SrO3 (Aea2) | derived from a search for surface states (r2SCAN) (remark: may differ on a face or cut of like energy) | share of the crystal's semilocal gap that the face keeps 98 %
Sc10Pb4C3 (No. 139) | r2SCAN meta-GGA | bulk modulus 91 GPa